Calculated properties

Zn₂Co₂AgAu₂ in C2/m; r²SCAN; ⟨d⟩ from the Co site to its 13 NNs 2.704 Å
ordered CoSi₀.₅Ge₀.₅ in P2₁; r²SCAN; ⟨d⟩ from the Co site to its 13 NNs 2.564 Å
NiPtFe₃Co in Pm; GGA-PBEsol; ⟨d⟩ from the Co site to its 13 NNs 2.595 Å